- Au2MgMn (110) surface [P4/mmm, #123], 4.5 Å film: DFT (PBEsol) (remark: doubtful) electronic density of states near the Fermi level (within about 0.2 eV) 0.505 states/eV per atom, spin polarisation in the vicinity of the Fermi level -21.80 %
- B6V2W (10-10) surface [P6/mmm, #191], 9.0 Å film: DFT (PBEsol) (remark: doubtful) electronic density of states near the Fermi level (within about 0.2 eV) 0.559 states/eV per atom